## W6AlGa2C3 (space group Cm, monoclinic)
HSE06 results
average volume per atom: 12.9 Å^3/atom